Task: estimate the r2SCAN+rVV10//rev-vdW-DF2 result for the decomposition of adsorbed SiH3N(C(CH3)(NCH(CH3)2))(CH(CH3)2) to adsorbed SiH2N(C(CH3)(NCH(CH3)2))(CH(CH3)2) and an adsorbed hydrogen atom on the Co/Si-terminated (100) surface of CoSi (remark: the same calculation in rev-vdW-DF2 missed its lab check; it probably has a faster way to split; the slab's lower magnetic state isn't used).
Answer: activation barrier from the adsorbed reactant 0.59 eV and energy of the transition state relative to the gas-phase reactant -2.27 eV